| compound | space group | functional | volume [Å³ per atom] |
|---|---|---|---|
| K2BaSnI6 | R3 | HSE06 | 49.6 |
| MoPd5Si4 | No. 123 | MS-B86bl | 14.0 |